First-principles data

r²SCAN+D3(BJ) gives a Pt(Ge) center in magnesium orthogermanate (#227) (substitution level 1/8) a net spin magnetic moment per cell of 2 Bohr magnetons and a largest local magnetic moment (spin contribution) of 0.950 Bohr magnetons. r²SCAN+rVV10 gives Zr substituting for Nb in Sr2NbO4 (I4/mmm) (1 in 5) a ΔE_sub of -2.32 eV. TM predicts that a (110) thin film of NiAu2Zn (about 8 Å thick, with palladium in place of the outermost gold) has a WF of 4.78 eV. r²SCAN gives ordered Hf1.5Zr0.5Co2Zn (#5) an E_form of -0.29 eV per atom. BLYP predicts that the (11-20) surface plane of NbAu2 (#191) (slab thickness = 11.6 Å) has a WF of 4.77 eV. MACE-MPA-0 (machine-learned potential) predicts that YSc2Hf3Ir6 (Immm) has an E_form of -0.92 eV per atom. DFT-LDA gives Cr3NAs (#140) (remark: doubtful: it includes the strain energy of another functional's geometry) an E_form of -0.46 eV per atom. r²SCAN+D3(BJ) gives the (100) surface plane of Ag2Al (#15) (slab thickness = 14.2 Å) (remark: doubtful: it includes the strain energy of another functional's geometry) a γ_surf of 1.42 J m-2. HSE gives an Au(In) center in L12 Pt3In (#221) (substitution level 1/8) a ΔE_sub of 2.61 eV. HSE predicts that an In(Tl)⁰ center in RbTlIn2I4 (#10) (32-site supercell, all Δμ = 0 relative to the elemental phases) has a defect formation energy of 0.47 eV. GGA-PBEsol gives an O(F) center in silver(III) fluoride (#204) (substitution level 1/24) a density of states N(E) averaged over approximately E_F ± 0.4 eV of 0.399 states/eV per atom. MACE-MPA-0 (machine-learned potential) predicts that a Ti(V) center in Ta2V3Co (#166) (substitution level 1/12) has a ΔE_sub of 0.47 eV. N12 predicts that an As(Se) center (2-fold site) in Na2ZnGe2Se6 (#69) (substitution level 1/24) (remark: doubtful: it includes the strain energy of another functional's geometry) has a ΔE_sub of 1.63 eV. r²SCAN gives V7Ni (#229) a lattice parameter a of 5.891 Å. r²SCAN+rVV10 predicts that Cu substituting for Fe in Mn3FeP2 (Pm) (1 in 4) (remark: doubtful: the run may have ended in a false, metastable or unconverged electronic or spin state) has a density of states N(E) averaged over approximately E_F ± 0.4 eV of 0.601 states/eV per atom, a spin polarization near the Fermi level of 0.65 % and a net spin magnetic moment per cell of 10.38 Bohr magnetons. r²SCAN predicts that a neutral Cu vacancy (next to 3 Ca and 6 In) in CaCuIn (P31m) (27-atom cell, from the pure elements) has a defect formation energy of 0.33 eV.